substrate-free Hf<sub>0.5</sub>Zr<sub>0.5</sub>O<sub>2</sub> film 6 cation layers thick, cut parallel to the (001) plane of the antipolar Pbca crystal, indexed on a 10.0 × 5.2 × 5.1 Å cell, Hf and Zr in alternate planes, bare, doped with 1 Ti for Hf per 53 Å² cell, dopants in the second cation layer by r2SCAN+rVV10 (remark: not checked against measurements; includes a lasting rearrangement of the host) → mean CN_eff(Ti) 5.6, average bond length around titanium 1.965 Å, average atoms-in-molecules (AIM) charge on titanium 2.31 e, mean change in the vectors of bonds distant from the dopant sites 0.02 Å
a free-standing (111) film of 6 cation layers cut from monoclinic (P21/c) ZrO2, bare, doped with 1 Ti for Zr per 49 Å² cell, dopants in the middle layers by r2SCAN+rVV10 (remark: not checked against measurements) → mean CN_eff(Ti) 5.7, average bond length around titanium 2.006 Å, average atoms-in-molecules (AIM) charge on titanium 2.34 e, mean change in the vectors of bonds distant from the dopant sites 0.01 Å